Calculated properties

crystal, symmetry, expt., theory, remark, result
Cs2SnAs2Se9, #4, "Cs2SnAs2Se9 (monoclinic): density = 4.761 g/cm³ (single crystal, X-ray density)", r²SCAN+rVV10, -, E above hull 0.0 meV/atom; E_coh per atom 3.08 eV atom⁻¹; density 4.77 g/cc; formation energy per atom including spin-orbit coupling -0.543 eV atom⁻¹
LiBaYO3, #63, -, DFT-r2SCAN, -, E above hull 0.0 meV/atom; E_coh per atom 5.77 eV atom⁻¹; density 5.32 g/cc
RbPaSnS4, #74, -, r²SCAN+rVV10 shifted to the HSE06 gap, -, static index of refraction (electronic only) 2.51; ε_inf 6.30; refractive index at 589 nm 2.82; birefringence in the long-wavelength limit 0.033; 589 nm birefringence 0.028; direct-transition absorption onset at α = 1 × 10⁴ cm⁻¹ 2.14 eV
Ag3BS4, #31, -, DFT-r2SCAN, -, interband ε2 at 3 eV 1.0; interband ε2 at 5 eV 5.9
ZrRuPtIn, #119, -, DFT-r2SCAN, -, reflection dip wavelength λ_dip 500 nm; minimum reflectance of the dip 50 %
Mg4Au3Ga, #123, -, DFT-r2SCAN, -, bare Drude plasma energy 8.39 eV; lowest of the three principal unscreened plasma energies 8.04 eV; lowest bulk plasmon energy 9.35 eV; plasmonic quality factor −ε1/ε2 at 633 nm 2.7; total solar absorptance of an opaque surface 13 %; visible light transmittance of a 10 nm film 25 %
Hf8ON2, #12, -, DFT-r2SCAN, -, calculated band gap including spin-orbit coupling 0.00 eV
La2Ir4ZnP3, #115, -, DFT-r2SCAN, "metallic, and in good metals electrons carry most of the heat", Pugh ratio (K/G) 2.57; longitudinal acoustic velocity 4.86 km s⁻¹; transverse acoustic velocity 2.46 km s⁻¹; average speed of sound 2.76 km s⁻¹; θ_Debye 318 K; minimum phonon thermal conductivity 0.82 W/mK
LiCuCl4, #14, -, r²SCAN+SOC, -, valence-band spin splitting 0.00 meV; k-linear spin-splitting coefficient of the valence band 0.00 eV Å; conduction band spin-splitting energy 0.00 meV; k-linear conduction-band spin-splitting coefficient 0.00 eV Å
V2RhPt8, C2/m, -, DFT-r2SCAN, -, worst-axis ρ0λ 16.0 ×10⁻¹⁶ Ω m²; current spin polarization 20 %
Y2Pd9Sn, P4/mmm, -, DFT-r2SCAN, -, per-atom electron population of the occupied Sn(5p) states 2.3; occupied Sn 5p band centre relative to EF -4.33 eV
Ba2C, #123, -, DFT-r2SCAN, -, bare Drude plasma energy 1.90 eV; lowest of the three principal unscreened plasma energies 1.48 eV; plasmonic quality factor −ε1/ε2 at 633 nm 0.44; total solar absorptance of an opaque surface 56 %; visible light transmittance of a 10 nm film 65 %; width of the hyperbolic region 0.00 eV
Mg2FeNbO6, #146, -, r²SCAN+U, -, average volume of magnesium atoms by Bader partitioning 4.7 Å^3; average volume of iron atoms by Bader partitioning 7.9 Å^3; average volume of niobium atoms by Bader partitioning 9.0 Å^3; average volume of oxygen atoms by Bader partitioning 13.3 Å^3
La4AgSiN, #63, -, DFT-r2SCAN, -, B0 63 GPa
Sr2CuZn2Sb3, P63/mmc, -, r²SCAN+rVV10, -, shortest Cu–Sb bond length 2.59 angstrom; shortest Zn–Sb bond length 2.69 angstrom; shortest Sr–Sb bond length 3.32 angstrom
C8H16FeN4Na2O4S2, #14, -, r²SCAN+rVV10, -, stiffness coefficient c44 11.8 GPa; stiffness coefficient c55 10.0 GPa; stiffness coefficient c66 17.9 GPa; stiffness coefficient c15 0.9 GPa; stiffness coefficient c25 2.7 GPa; stiffness coefficient c35 1.0 GPa